DFT results

According to PET-OMAD-S (machine-learned potential), Li2HCl (#123) (remark: doubtful: the cell and its end members may not have kept one structure) has an energy of mixing ΔE_mix (reference states: LiCl and LiH, both in space group Fm-3m) of 126.1 meV per atom.